- Ta3Ru2Al (P4/mmm), neutral tantalum vacancy (next to 4 Al, 4 Ru and 4 Ta), 24-atom supercell, referenced to the pure elements: r2SCAN+D3(BJ) formation energy 2.42 eV
- Zr3Co8Ni (Cm), neutral Zr vacancy (next to 12 Co and 4 Zr), 36-atom cell, from the pure elements: DFT (PBEsol) (remark: doubtful: it relaxed to a cell whose proportions differ from the given one's by over 8%) formation energy 3.07 eV
- TiPt3SSe7 (Cm), neutral platinum vacancy (site 1 of 3), 24-atom supercell, referenced to the pure elements: optB88-vdW (remark: doubtful: it includes the strain energy of another functional's geometry) formation energy 2.80 eV
- Ti5Nb3C4 (Cm), neutral niobium vacancy (site 2 of 2), 24-atom supercell, referenced to the pure elements: r2SCAN meta-GGA formation energy 3.95 eV
- AgCu2 (Fd-3m), neutral copper vacancy, silver-rich, 24 atoms/cell: r2SCAN meta-GGA formation energy 1.00 eV
- ordered GaTe0.375Se0.625 (Pm), neutral interstitial copper atom, 32-atom supercell, referenced to the pure elements: HSE06+D3(BJ) (remark: doubtful: it includes the strain energy of another functional's geometry) formation energy 1.81 eV
- HgZn2SeTe2 (P3m1), neutral Cu interstitial, 36-atom cell, from the pure elements: vdW-DF-cx (remark: doubtful: it includes the strain energy of another functional's geometry) formation energy 1.74 eV
- GaAl5N4P2 (P3m1), neutral aluminum antisite on the phosphorus site (next to 4 Al), 36-atom supercell, referenced to the pure elements: PET-OMat-S (machine-learned potential) formation energy 2.27 eV
- In2Ga5Sb7 (P1), neutral gallium vacancy (site 5 of 5), 28-atom supercell, referenced to the pure elements: WC (remark: doubtful: it includes the strain energy of another functional's geometry) formation energy 1.93 eV
- Pb2SSe (Cm), neutral S vacancy (site 2 of 3), 36-atom cell, from the pure elements: PET-MAD-S 1.6 (machine-learned potential) formation energy 2.80 eV
- ordered PbSe0.25Te0.75 (Cmmm), neutral lead vacancy (next to 2 Se and 4 Te), 32-atom supercell, referenced to the pure elements: HSE06 hybrid DFT (remark: doubtful: it includes the strain energy of another functional's geometry) formation energy 2.55 eV
- RhNiZn2 (P4/mmm), neutral nickel antisite on the zinc site, 32-atom supercell, referenced to the pure elements: r2SCAN+rVV10 formation energy 1.15 eV
- YbHg (Pm-3m), neutral ytterbium antisite on the mercury site, ytterbium-rich, 32 atoms/cell: PET-OMat-S (machine-learned potential) formation energy 0.42 eV
- Ru5Rh7 (P2/m), neutral rhodium vacancy (next to 10 Rh and 2 Ru), ruthenium-rich, 24 atoms/cell: r2SCAN meta-GGA formation energy 2.13 eV
- Sr2Zn3Al4Si (P-4m2), neutral interstitial hydrogen atom, 30-atom supercell, referenced to the pure elements: r2SCAN meta-GGA formation energy 0.27 eV
- Mg4AgIn5 (P4/mmm), neutral indium vacancy (site 3 of 3), 40-atom supercell, referenced to the pure elements: PET-OMat-S (machine-learned potential) (remark: doubtful: it relaxed to a cell whose proportions differ from the given one's by over 8%) formation energy 0.70 eV